Computed values

Compound	Case	Theory	Remark	Electric quadrupole coupling constant C_Q of the O-17 nucleus [MHz]
InGaZnO4 in a low-density amorphous state at 5.53 g/cm³	O atom (bonded to 2 In and 2 Zn; 3.40 Å from the defect) at interstitial H (charge +1; as a hydroxyl; nearest metals Zn at 2.4 Å, Ga at 2.5 Å, Ga at 2.5 Å, In at 2.6 Å and In at 3.0 Å)	LAK on r2SCAN geometries	such values missed their lab check; a learned potential made the glass	-1.41